We ran hybrid DFT (HSE06) on the Cl_O defect in amorphous InGaZnO$_4$ with a low mass density of 5.24 g cm⁻³ (averaged over sites) (remark: a learned potential made the glass; not checked against measurements) and found that its energy of the oxygen vacancy filling reaction with half a molecule of Cl$_2$ (defect charge 0 unfilled and +1 filled, Fermi level at the conduction band minimum, negative if favoured) is -2.08 eV and its energy of the oxygen vacancy filling reaction with half a molecule of Cl$_2$ (defect charge +2 unfilled and +1 filled, Fermi level at the conduction band minimum, negative if favoured) is -2.56 eV.
We ran a collision-limit estimate on PBE0-D3(BJ) on the gas-phase reaction AlMe2(NEtMe) → AlMe(NEtMe) + Me (remark: not checked against measurements) and found that its log10 k$_∞$ (s⁻¹), upper bound, 200 °C is -18.9, its log10 k$_∞$ (s⁻¹), upper bound, 300 °C is -12.4 and its log10 k$_∞$ (s⁻¹), upper bound, 400 °C is -7.9.
We ran DFT (r2SCAN) on an O atom (bonded to 1 In, 1 Ga and 2 Zn at 1.95 to 2.16 Å) in amorphous In-Ga-Zn-O (In:Ga:Zn = 1:1:2) (melt-quench model no. 2, without defects) (remark: such values missed their lab check; a learned potential made the glass) and found that its ¹⁷O NMR quadrupolar coupling parameter C_Q is -2.31 MHz and its asymmetry parameter of the nuclear quadrupole interaction is 0.30.
When interstitial zinc atom at a 90° Shockley partial dislocation in cubic silicon [Fd-3m] (Burgers vector 1/6⟨112⟩, line along ⟨110⟩, glide plane (111), core structure: glide set, with the double-period reconstruction, one defect per 15.4 Å of line) is calculated with HSE06 on r2SCAN geometries (remark: the same calculation in r2SCAN missed its lab check), the E$_b$ to the dislocation (E$_b$ > 0 attractive), E$_F$ at midgap, q$_{core}$ = 0, q$_{bulk}$ = +1 is 1.12 eV, the binding energy to the dislocation in charge state +1 (positive = attractive) is 0.84 eV and the binding energy to the dislocation in charge state 0 (positive = attractive) is 1.29 eV.